Computed values

ordered Mg₀.₄Cd₀.₄Hg₀.₂Te (space group Imm2) / TASK / calculated direct band gap: 2.200 eV
Lu₃CdN (space group Pm3̄m) / r²SCAN / lowest optical phonon frequency at Γ (imaginary shown as negative): 83.33 cm^-1
HgV2O6 (space group C2/m) / r²SCAN / crystallographic density D_x: 5.521 g/cm^3 / mean nearest-neighbour distance: 1.748 Å / lattice constant b: 3.616 Å / unit cell dimension c: 6.867 Å / mean Hg-site bond distance (CN = 6): 2.404 Å
BaCdS2O8 (space group R-3) / HSE06 / calculated direct band gap: 6.703 eV
CuCsS (space group P6₃/mmc) / PBEsol / lowest optical phonon frequency at Γ (imaginary shown as negative): 47.21 cm^-1 / average κ_L at room temperature: 2.593 W/m-K / κ_lat ⊥ c at room temperature: 3.036 W/m-K / lattice thermal conductivity κ_L along c at room temperature: 1.706 W/m-K / isotopically pure lattice thermal conductivity κ_pure at room temperature, averaged over x, y and z: 2.610 W/m-K
IrCsSe₂ (space group R3̄m) / DD-RSH-CAM / calculated band gap: 2.11 eV
CdPt₅ (space group Cmmm) / r²SCAN (remark: without LO-TO splitting) / highest Γ-point phonon frequency: 187 cm^-1
TlBaO₆I (space group P312) / AK13 / average ε_∞: 3.328 / long-wavelength index of refraction (isotropic average): 1.824